Crystal & Space group & Method & Result \\
\hline
Sr$_{8}$MgPt$_{2}$ & C2/m, No. 12 & r²SCAN & plasma frequency 2.07 eV; rms Fermi velocity 2.69 ×10⁵ m/s; resistivity times mean free path 34.1 ×10⁻¹⁶ Ω m²; lowest plasma frequency 1.97 eV; highest plasma frequency 2.24 eV; resistivity times mean free path along best axis 30.1 ×10⁻¹⁶ Ω m² \\
MgRh$_{3}$Ga$_{2}$ & P$\bar{3}$m1, No. 164 & r²SCAN & plasma frequency 4.74 eV; rms Fermi velocity 7.60 ×10⁵ m/s; resistivity times mean free path 18.3 ×10⁻¹⁶ Ω m²; lowest plasma frequency 3.74 eV; highest plasma frequency 5.17 eV; resistivity times mean free path along best axis 16.0 ×10⁻¹⁶ Ω m² \\
Sc2AuZn & Pmmn & r²SCAN & plasma frequency 3.55 eV; rms Fermi velocity 5.57 ×10⁵ m/s; resistivity times mean free path 22.4 ×10⁻¹⁶ Ω m²; lowest plasma frequency 1.83 eV; highest plasma frequency 5.10 eV; resistivity times mean free path along best axis 11.6 ×10⁻¹⁶ Ω m² \\
YSc$_{2}$Ir & Pnma, No. 62 & r²SCAN & plasma frequency 1.76 eV; rms Fermi velocity 1.79 ×10⁵ m/s; resistivity times mean free path 32.1 ×10⁻¹⁶ Ω m²; lowest plasma frequency 1.71 eV; highest plasma frequency 1.79 eV; resistivity times mean free path along best axis 31.7 ×10⁻¹⁶ Ω m² \\
ThGaAl & P$\bar{6}$m2, No. 187 & r²SCAN & plasma frequency 2.05 eV; rms Fermi velocity 4.37 ×10⁵ m/s; resistivity times mean free path 54.8 ×10⁻¹⁶ Ω m²; lowest plasma frequency 1.95 eV; highest plasma frequency 2.10 eV; resistivity times mean free path along best axis 51.6 ×10⁻¹⁶ Ω m² \\
Zr3Co3Zn & Cmcm & r²SCAN & plasma frequency 3.23 eV; rms Fermi velocity 3.23 ×10⁵ m/s; resistivity times mean free path 16.6 ×10⁻¹⁶ Ω m²; lowest plasma frequency 2.16 eV; highest plasma frequency 4.29 eV; resistivity times mean free path along best axis 10.4 ×10⁻¹⁶ Ω m² \\
CaLaIr & Pnma, No. 62 & r²SCAN & plasma frequency 1.45 eV; rms Fermi velocity 2.57 ×10⁵ m/s; resistivity times mean free path 65.4 ×10⁻¹⁶ Ω m²; lowest plasma frequency 1.28 eV; highest plasma frequency 1.68 eV; resistivity times mean free path along best axis 51.0 ×10⁻¹⁶ Ω m² \\
Sc6P3TeS2 & C2/m & r²SCAN & plasma frequency 3.69 eV; rms Fermi velocity 5.17 ×10⁵ m/s; resistivity times mean free path 19.8 ×10⁻¹⁶ Ω m²; lowest plasma frequency 2.90 eV; highest plasma frequency 4.23 eV; resistivity times mean free path along best axis 16.3 ×10⁻¹⁶ Ω m² \\
Mg2ZrTa3N6 & C2/m & r²SCAN & plasma frequency 4.06 eV; rms Fermi velocity 5.03 ×10⁵ m/s; resistivity times mean free path 16.4 ×10⁻¹⁶ Ω m²; lowest plasma frequency 2.87 eV; highest plasma frequency 4.78 eV; resistivity times mean free path along best axis 12.3 ×10⁻¹⁶ Ω m² \\
Cu$_{8}$Ga$_{3}$ & C2/m, No. 12 & r²SCAN & plasma frequency 8.07 eV; rms Fermi velocity 10.8 ×10⁵ m/s; resistivity times mean free path 8.47 ×10⁻¹⁶ Ω m²; lowest plasma frequency 7.53 eV; highest plasma frequency 8.52 eV; resistivity times mean free path along best axis 7.76 ×10⁻¹⁶ Ω m² \\
CaSc4Te6 & Cmcm & r²SCAN+rVV10 & plasma frequency 2.29 eV; rms Fermi velocity 3.44 ×10⁵ m/s; resistivity times mean free path 34.4 ×10⁻¹⁶ Ω m²; lowest plasma frequency 0.65 eV; highest plasma frequency 2.88 eV; resistivity times mean free path along best axis 22.6 ×10⁻¹⁶ Ω m² \\
ZrNiZn$_{11}$ & C2/m, No. 12 & r²SCAN & plasma frequency 4.65 eV; rms Fermi velocity 6.46 ×10⁵ m/s; resistivity times mean free path 15.7 ×10⁻¹⁶ Ω m²; lowest plasma frequency 4.12 eV; highest plasma frequency 5.47 eV; resistivity times mean free path along best axis 12.0 ×10⁻¹⁶ Ω m² \\
MgPd$_{14}$Al & P4/mmm, No. 123 & r²SCAN & plasma frequency 4.63 eV; rms Fermi velocity 3.49 ×10⁵ m/s; resistivity times mean free path 9.61 ×10⁻¹⁶ Ω m²; lowest plasma frequency 4.17 eV; highest plasma frequency 4.84 eV; resistivity times mean free path along best axis 8.96 ×10⁻¹⁶ Ω m² \\
Fe$_{7}$Ni & Im$\bar{3}$m, No. 229 & r²SCAN & plasma frequency 5.95 eV; rms Fermi velocity 7.37 ×10⁵ m/s; resistivity times mean free path 12.2 ×10⁻¹⁶ Ω m²; spin polarisation of current 75 % \\
Nb3W4Cr & P4/mmm & r²SCAN & plasma frequency 6.83 eV; rms Fermi velocity 7.87 ×10⁵ m/s; resistivity times mean free path 8.85 ×10⁻¹⁶ Ω m²; lowest plasma frequency 5.76 eV; highest plasma frequency 7.30 eV; resistivity times mean free path along best axis 7.80 ×10⁻¹⁶ Ω m² \\
HfZr3C3N & R3m & r²SCAN & plasma frequency 4.50 eV; rms Fermi velocity 8.32 ×10⁵ m/s; resistivity times mean free path 21.1 ×10⁻¹⁶ Ω m²; lowest plasma frequency 3.44 eV; highest plasma frequency 4.94 eV; resistivity times mean free path along best axis 17.6 ×10⁻¹⁶ Ω m² \\
Zr4Mo2In3C3 & C2/c & r²SCAN & plasma frequency 2.38 eV; rms Fermi velocity 3.25 ×10⁵ m/s; resistivity times mean free path 30.2 ×10⁻¹⁶ Ω m²; lowest plasma frequency 1.64 eV; highest plasma frequency 2.76 eV; resistivity times mean free path along best axis 22.9 ×10⁻¹⁶ Ω m² \\
LaPd$_{4}$Bi & F$\bar{4}$3m, No. 216 & r²SCAN & plasma frequency 2.90 eV; rms Fermi velocity 2.22 ×10⁵ m/s; resistivity times mean free path 15.5 ×10⁻¹⁶ Ω m²; spin polarisation of current 4 % \\
MgRhCuGa & Pmmm, No. 47 & r²SCAN & plasma frequency 6.30 eV; rms Fermi velocity 6.70 ×10⁵ m/s; resistivity times mean free path 9.28 ×10⁻¹⁶ Ω m²; lowest plasma frequency 5.02 eV; highest plasma frequency 7.10 eV; resistivity times mean free path along best axis 7.45 ×10⁻¹⁶ Ω m² \\
V$_{6}$W$_{5}$Mo & Immm, No. 71 & r²SCAN & plasma frequency 7.15 eV; rms Fermi velocity 5.73 ×10⁵ m/s; resistivity times mean free path 6.40 ×10⁻¹⁶ Ω m²; lowest plasma frequency 6.91 eV; highest plasma frequency 7.61 eV; resistivity times mean free path along best axis 5.81 ×10⁻¹⁶ Ω m² \\
MgPdZn$_{3}$ & P2$_{1}$/m, No. 11 & r²SCAN & plasma frequency 4.99 eV; rms Fermi velocity 7.99 ×10⁵ m/s; resistivity times mean free path 16.7 ×10⁻¹⁶ Ω m²; lowest plasma frequency 4.11 eV; highest plasma frequency 5.64 eV; resistivity times mean free path along best axis 13.9 ×10⁻¹⁶ Ω m² \\
ScPdZn & Cmcm, No. 63 & r²SCAN & plasma frequency 4.85 eV; rms Fermi velocity 5.39 ×10⁵ m/s; resistivity times mean free path 12.5 ×10⁻¹⁶ Ω m²; lowest plasma frequency 4.30 eV; highest plasma frequency 5.71 eV; resistivity times mean free path along best axis 10.4 ×10⁻¹⁶ Ω m² \\
La$_{2}$Cu$_{2}$P$_{3}$ & C2/m, No. 12 & r²SCAN & plasma frequency 0.37 eV; rms Fermi velocity 2.11 ×10⁵ m/s; resistivity times mean free path 838 ×10⁻¹⁶ Ω m²; lowest plasma frequency 0.25 eV; highest plasma frequency 0.45 eV; resistivity times mean free path along best axis 561 ×10⁻¹⁶ Ω m² \\
Y2Pt3Si2 & Pbam & r²SCAN & plasma frequency 2.42 eV; rms Fermi velocity 4.13 ×10⁵ m/s; resistivity times mean free path 36.5 ×10⁻¹⁶ Ω m²; lowest plasma frequency 1.93 eV; highest plasma frequency 3.01 eV; resistivity times mean free path along best axis 24.8 ×10⁻¹⁶ Ω m² \\
Pd$_{14}$AuSb & Amm2, No. 38 & r²SCAN & plasma frequency 3.13 eV; rms Fermi velocity 2.22 ×10⁵ m/s; resistivity times mean free path 13.7 ×10⁻¹⁶ Ω m²; lowest plasma frequency 2.48 eV; highest plasma frequency 3.41 eV; resistivity times mean free path along best axis 11.9 ×10⁻¹⁶ Ω m² \\
Pd$_{2}$Ag$_{4}$Au$_{3}$ & C2/m, No. 12 & r²SCAN & plasma frequency 6.29 eV; rms Fermi velocity 9.51 ×10⁵ m/s; resistivity times mean free path 12.8 ×10⁻¹⁶ Ω m²; lowest plasma frequency 5.73 eV; highest plasma frequency 6.70 eV; resistivity times mean free path along best axis 11.7 ×10⁻¹⁶ Ω m² \\
Ti4TaIr & C2/m & r²SCAN & plasma frequency 3.32 eV; rms Fermi velocity 2.50 ×10⁵ m/s; resistivity times mean free path 11.9 ×10⁻¹⁶ Ω m²; lowest plasma frequency 2.98 eV; highest plasma frequency 3.57 eV; resistivity times mean free path along best axis 10.7 ×10⁻¹⁶ Ω m² \\
Hf$_{2}$Pd$_{3}$Cu & P4mm, No. 99 & r²SCAN & plasma frequency 4.18 eV; rms Fermi velocity 6.12 ×10⁵ m/s; resistivity times mean free path 17.8 ×10⁻¹⁶ Ω m²; lowest plasma frequency 3.45 eV; highest plasma frequency 4.50 eV; resistivity times mean free path along best axis 15.0 ×10⁻¹⁶ Ω m² \\
La$_{3}$Y$_{2}$Co$_{2}$ & C2/m, No. 12 & r²SCAN & plasma frequency 2.13 eV; rms Fermi velocity 2.18 ×10⁵ m/s; resistivity times mean free path 25.8 ×10⁻¹⁶ Ω m²; lowest plasma frequency 1.70 eV; highest plasma frequency 2.66 eV; resistivity times mean free path along best axis 17.3 ×10⁻¹⁶ Ω m² \\
Ca$_{2}$Ni$_{4}$RhAs$_{3}$ & P$\bar{4}$m2, No. 115 & r²SCAN & plasma frequency 3.22 eV; rms Fermi velocity 2.94 ×10⁵ m/s; resistivity times mean free path 15.4 ×10⁻¹⁶ Ω m²; lowest plasma frequency 1.24 eV; highest plasma frequency 3.85 eV; resistivity times mean free path along best axis 11.0 ×10⁻¹⁶ Ω m² \\
ScZrRuCu & F$\bar{4}$3m, No. 216 & r²SCAN & plasma frequency 4.52 eV; rms Fermi velocity 4.71 ×10⁵ m/s; resistivity times mean free path 11.7 ×10⁻¹⁶ Ω m² \\
NiPtTaO$_{6}$ & P4$_{2}$nm, No. 102 & r²SCAN+U & plasma frequency 0.87 eV; rms Fermi velocity 1.08 ×10⁵ m/s; resistivity times mean free path 76.0 ×10⁻¹⁶ Ω m²; lowest plasma frequency 0.84 eV; highest plasma frequency 0.92 eV; resistivity times mean free path along best axis 64.8 ×10⁻¹⁶ Ω m² \\